Rb2LiRhBr6 [P-3m1], +3% uniaxial strain along [11-20], other dimensions held by SevenNet-0+D3(BJ) (machine-learned potential) => E_strain 1.803 meV atom⁻¹, uniaxial stress (+ tensile, − compressive) 0.632 GPa
K2Na2MgZn3P4 [Fmm2], +1% uniaxial strain along [100] by DFT (r2SCAN) => E_strain 0.527 meV atom⁻¹, uniaxial stress (+ tensile, − compressive) 0.772 GPa
TaLi7O6 [R3], -2.25% biaxial strain in the (11-20) plane, other dimensions held by SevenNet-0 (machine-learned potential) => E_strain 6.739 meV atom⁻¹, avg. in-plane stress (+ = tension) -5.287 GPa
LuCuO2 [P63/mmc], -1% biaxial strain in the (10-10) plane by r²SCAN+D3(BJ)-ATM => E_strain 2.715 meV atom⁻¹, avg. in-plane stress (+ = tension) -3.058 GPa